- SiH₂ on clean α-Al₂O₃(0001), undissociated, 0.73 molecules/nm²: rev-vdW-DF2//r²SCAN+rVV10 (remark: not checked against measurements; at best metastable, as a reacted form is lower in r2SCAN+rVV10) binding energy to the surface (negative if bound) -2.27 eV
- amorphous phase of In-Ga-Zn-O with 2:1:1 cation stoichiometry, O atom (bonded to 3 In and 1 Zn; 2.83 Å from the defect) at an O vacancy (charge +2; the missing O was bonded to 4 In; nearest metals In at 2.1 Å, In at 2.2 Å, In at 2.6 Å, In at 2.9 Å and In at 3.5 Å): r2SCAN (remark: such values missed their lab check; a learned potential made the glass) nuclear quadrupole coupling constant C_Q of ¹⁷O 2.92 MHz, quadrupole asymmetry parameter η 0.83
- F adatom layer on NiSi(111) terminated by both Ni and Si atoms, 1.16 nm² surface supercell: r²SCAN+rVV10//rev-vdW-DF2 (remark: not checked against measurements; the surface itself rearranges; at best metastable in rev-vdW-DF2; lies above a mixture of thinner and denser layers in rev-vdW-DF2; may be far too high, as forms that rebuild the surface were set aside) E_f per adsorbate at 13.0 nm⁻² (average, referenced to F₂(g)) -3.97 eV
- 180° domain wall on the (112̄0) plane in wurtzite Al₀.₁₆₇Sc₀.₄₁₇Ga₀.₄₁₇N, a-plane (armchair) inversion domain boundary, one random occupation of 240 lattice sites: LDA on r²SCAN+rVV10 geometries (remark: not checked against measurements) DW energy 201 mJ/m², mean DW migration barrier, planar wall, per step 138 mJ/m²
- T-phase (P42/nmc) Hf₀.₅Zr₀.₅O₂ (112) film with 8 layers of metal ions and vacuum on both sides, indexed with a = 3.6 Å, b = 3.6 Å, c = 5.2 Å, Hf and Zr on alternating planes, each surface with 3 × (2 F in place of one O) per 37 Å²: r²SCAN+rVV10 (remark: not checked against measurements; the film left that phase as it relaxed, and what it became depends on the search; rough, as the bare film leaves this phase) E(products) − E(reactants) per O replaced by 2 F when the clean slab reacts with HF and liberates H₂O -2.245 eV
- gaseous IrO2Br⁻, anion of: bromodioxoiridium: ωB97M-V//ωB97X-D3(BJ) 2S+1 (ground state) 2
- Ag at the coincidence interface of Ru(0001) with β-Si3N4(0001), one solute atom per 1.58 nm², matched at 25:3 surface cells, rotated by 30°, Si3N4 strained by 2.6% and 2.6%: r2SCAN (remark: this method missed its lab check; an idealized interface, with no sites tried inside the Si3N4; may not be fully relaxed) Rice-Wang embrittlement energy per solute atom, signed negative for embrittlers and positive for cohesion enhancers, solute ending up on the Ru fracture surface -0.38 eV, change in work of separation per unit area (solute on the Ru fracture surface) -0.04 J m-2
- the intermediate in the aqueous oxidation of the Si-Si bond of SiH2(OH)-Si(SiH3)2GeH3 (a cluster model of SiGe) by peracetic acid, 3 further explicit waters, etchant at 1 mol/L, multistep oxidation; at this point: adduct: ωB97M-V/SMD//B3LYP-D4 Wiberg bond order (WBO) of the silicon–silicon bond to the leaving group 0.84, central Si atomic charge (IAO) 0.97 e, IAO partial charge of the leaving silicon atom -0.19 e
- gas-phase ligand-exchange reaction RhCl(PF₃)₂ + SiH₂Cl₂ → RhH(PF₃)₂ + SiHCl₃: ωB97X-D3(BJ) ΔSTS (298 K, 1 bar, singlet, step 2 of 2, vs. separated reactants) -196.8 J/(mol K), change in zero-point energy from the free reactants to the transition state of step 2 of 2 on the singlet surface 1.6 kJ mol⁻¹
- breaking of the Si-Ge bond in a cluster model of SiGe, Si(GeH₃)F₂-GeH₃, on reaction with F⁻ in the aqueous phase, with 3 extra explicit water molecules and 1 M etchant, via an associative route other than the lowest route identified: r²SCAN-D4/SMD//B3LYP-D4 (remark: this method missed its lab check; rough, as a constrained structure stands in for a saddle; ωB97M-V's barriers for Ge and SiGe are far above those from measured etch rates) free energy of activation ΔG_act (25 °C, max. rise from reactants or any prior minimum) 41.9 kJ mol⁻¹
- reaction Br2* → 2 Br* on Si-terminated hexagonal MoSi2(10-11): harmonic transition-state theory on rev-vdW-DF2 (remark: this method missed its lab check on barriers; the surface itself rearranges; no saddle, as the path falls straight to the products; a reactant or product has no intact minimum) log10 of the reverse rate constant in s⁻¹ at 300 °C, per site at unit coverages -11.3
- the second transition state in the aqueous cleavage of the P-O bond of PH(O)(OCH2CH3)-OCH2CH3 by acid hydrolysis with H3O⁺, 3 further explicit waters, etchant at 1 mol/L, associative path; at this point: H transfer: B3LYP-D4/C-PCM d(P–O) for the bond to the leaving group 1.609 angstrom, magnitude of the imaginary wavenumber 548 1/cm
- layer of atomically adsorbed iodine on the (131) face of C54 TiSi₂ terminated by Si and Ti (indexed with a < b < c), 1.11 nm² surface supercell: harmonic free energies on RPBE//rev-vdW-DF2 (remark: not checked against measurements; rough, and ignores reactions) equilibrium adlayer density at 200 °C in 10 Pa I2 5.4 per nm², equilibrium adlayer density at 300 °C in 10 Pa I2 5.4 per nm², equilibrium adlayer density at 400 °C in 10 Pa I2 5.4 per nm²
- GaF₃(011̄2) with one added GaF₃ unit, reaction Ga* + 3 F* + 2 Hacac(g) → GaF(acac)2(g) + 2 HF(g) at the added Ga atom (originally bonded to 6 F), surface unit cell of 2.01 nm²: RPBE//r²SCAN+rVV10 (remark: r2SCAN+rVV10 missed its lab check on which materials etch) energy change of the overall reaction per etched atom 0.50 eV
- non-crystalline SiO₂ carrying 4.1 Si-CH₃ terminations per nm² of surface, surface Si atom (bonded to 3 O, and to O of the adsorbate; 2.1 Å below the adsorbate-free surface's top heavy atom) beside reacted CO2 (turned into C2H3O2 (with CH3 from the slab, on Si)), at a coverage of 0.69/nm²: r²SCAN on r²SCAN+rVV10 geometries (remark: one small patch, and a learned potential made the glass; other products may be lower) ground-state q_Bader(Si) 3.22 e, net Bader charge of the core-ionized silicon atom, core-hole charge included 3.47 e
- amorphous phase of In-Ga-Zn-O with 3:1:1 cation stoichiometry, In atom (neighbours O at 2.00, 2.05, 2.08 and 2.14 Å; nearest metal Zn at 2.86 Å; 2.61 Å from the defect) at interstitial H (charge +1; as a hydroxyl; nearest metals In at 2.6 Å, In at 2.7 Å, In at 2.8 Å, Ga at 2.8 Å and In at 3.0 Å): r2SCAN (remark: such values missed their lab check, which had only other elements; a learned potential made the glass) C_Q (e²qQ/h) of ¹¹⁵In -298 MHz, quadrupole asymmetry parameter η 0.45
- substitutional Cl on the O site in amorphous Ga-Zn-O (Ga:Zn = 5:1), site: O, original bond lengths: O–Ga 1.90 and 1.92 Å, O–Zn 2.01 and 2.12 Å: DD-PBE0 (remark: a learned potential made the glass; not checked against measurements; one site in one model) reaction energy for filling the oxygen vacancy with ½Cl₂ (charge state 0 → +1, Fermi level at the CBM, negative if favorable) -0.05 eV, reaction energy for filling the oxygen vacancy with ½Cl₂ (charge state +2 → +1, Fermi level at the CBM, negative if favorable) -2.87 eV
- aqueous cleavage of the Si-O bond of Si(OH)2-O in the ring Si(OH)2O(Si(OH)2O)2 (a cluster model of strained SiO2) by acid hydrolysis with H3O⁺, 3 added explicit waters, c(etchant) = 1 mol/L, along the associative path: LC-ωPBE-D3(BJ)/SMD//B3LYP-D4 (remark: this method missed its lab check; probably too high, as the hydronium must stay beside the bond) G(reactant complex) − G(separated reactants) at 25 °C 25.5 kJ mol⁻¹, Gibbs energy of activation Δ‡G for TS1 measured from the isolated reactants (formation of the Si-O bond, 25 °C) 77.0 kJ mol⁻¹, ΔG(INT1, adduct) at 25 °C relative to separated reactants 67.3 kJ mol⁻¹, G_rel of the 2nd TS (H transfer, 25 °C, reference: reactants at infinite separation) 86.1 kJ mol⁻¹, ΔG(separated reactants → adduct Int2) at 25 °C 88.8 kJ mol⁻¹, Gibbs free energy change from the isolated reactants to the third transition state (coupled Si-O cleavage and H transfer) at 25 °C 94.5 kJ mol⁻¹
- Mo(110) (clean) vs. a-Ta₂O₅ (4.7 OH nm⁻²), initial uptake of MoCl5 after the inhibitor ethanol (100 Pa; a layer with a one-molecule gap in each cell wherever it stays), precursor partial pressure 10 Pa: transition-state theory on rev-vdW-DF2//r²SCAN+rVV10 (no better than guessing on published processes) (remark: this method missed its lab check on sticking probabilities; first steps on ideal surfaces, not a film's selectivity; one patch of a glass that a learned potential made; the limits are for a further step that takes 1 s or no time; the slab has a lower form; this approach missed its lab check on selectivity; uptake on Mo(110) is rough; uptake on Ta2O5 is rough) minimum log10 ratio of the uptake rate on Mo(110) to that on Ta₂O₅ at 250 °C 3.4, minimum log10 ratio of the uptake rate on Mo(110) to that on Ta₂O₅ at 400 °C 3.7, upper limit of log10 of the uptake rate on Mo(110) over that on Ta₂O₅ at 250 °C 5.3, upper limit of log10 of the uptake rate on Mo(110) over that on Ta₂O₅ at 400 °C 5.0
- RuAl (space group Pm3̄m), unsupported (111) film with a thickness of 0.78 nm, made, 9 atomic layers, Al-terminated on both sides, T = 300 K, transport along [12̄1]: RPBE on rescaled r²SCAN geometries (remark: not checked against measurements) ballistic conductance per unit width G/W 5.22 G₀/nm, Sharvin conductance per unit area 0.516 ×10¹⁵ S/m², ratio of ballistic conductance per cross-sectional area to that of the bulk 0.387, σ/σ_bulk (same constant τ) 0.195
- bixbyite In2O3 (space group Ia-3), F on O's site, charge +1, C1 symmetry: r2SCAN mean separation of the defect's fluorine atom from 2 neighbouring indium atoms 2.258 angstrom, total spin moment m_spin 0 μ_B
- overall reaction Ni(CH₂CHCH₂)₂(g) + 2 SiH₄(g) = NiSi₂(s) + 3 C₂H₂(g) + 6 H₂(g): ωB97M-V with measured sublimation enthalpies and rev-vdW-DF2's formation energy of the solid (remark: this method missed its lab check) change in enthalpy on reaction, ΔH, at 298 K 3.42 eV
- zinc-blende GaAs (space group F-43m), Cl on As's site: HSE06 (remark: spin-orbit coupling matters here, and is left out) transition level ε(+2/0) measured from the VBM 1.10 eV, transition level ε(+2/0) measured down from the CBM 0.25 eV
- ferroelectric Pca21-phase HfO₂ with uncompensated V_O (1.56% of O sites), relaxed lattice, Hf₃₂O₆₃ simulation cell: r²SCAN+rVV10 (remark: not checked against measurements) orientationally averaged static dielectric constant, clamped cell 21.0, average high-frequency dielectric constant ε∞ 4.90, clamped static relative permittivity along a (long axis) 18.8, clamped static relative permittivity along b 22.8, ε33^S (static, polar axis c) 21.4